Simulation summary

At the DFT-PBEsol level, scandium incorporated on the cadmium sublattice (Sc_Cd) in stannite CdCu2SiTe4 (sublattice concentration 1/4) (remark: doubtful) shows a total magnetization of the cell of 0.259 μB and a maximum site-projected spin moment of 0.118 μB.
According to PBE0, a neutral F interstitial in Bi2InSb3Te9 (P3m1) (45-atom cell) (remark: doubtful) has a total magnetization of the cell of 1 μB.
At the DFT-PBEsol level, iron incorporated on the zinc sublattice (Fe_Zn) in wurtzite SeZn (12.5% Fe doping) shows a total magnetization of the cell of 4 μB and a maximum site-projected spin moment of 3.216 μB.
According to DFT-r2SCAN, a neutral vacant sulfur site (Va_S) (next to 3 Cr and 1 Ga) in chromium nickel gallium sulfide (Cr4NiGaS8) (I-4m2, No. 119) (28-atom host supercell) has a total magnetization of the cell of 26 μB and a maximum site-projected spin moment of 2.954 μB.
According to DFT-r2SCAN, neutral hydrogen at an interstitial site (H_i) in cesium titanium phosphide (Cs2TiP2) (Ibam, No. 72) (30-atom host supercell) has a total magnetization of the cell of 1 μB and a maximum site-projected spin moment of 0.440 μB.
At the DFT-HSE06 level, a neutral vacant phosphorus site (Va_P) (site 6 of 6) in indium gallium aluminum phosphide (InGaAl4P6) (P3m1, No. 156) (36-atom host supercell) (remark: doubtful) shows a total magnetization of the cell of 1 μB.
According to DFT-PBEsol, a neutral vacant strontium site (Va_Sr) (site 1 of 2) in strontium calcium tin telluride (Sr2CaSnTe4) (P2/m, No. 10) (32-atom host supercell) (remark: doubtful) has a total magnetization of the cell of 0.473 μB and a maximum site-projected spin moment of 0.039 μB.
According to DFT-PBEsol, titanium incorporated on the scandium sublattice (Ti_Sc) in scandium copper indium oxide (ScCu2InO4) (C2/m, No. 12) (sublattice concentration 1/4) (remark: doubtful) has a total magnetization of the cell of 0.499 μB and a maximum site-projected spin moment of 0.317 μB.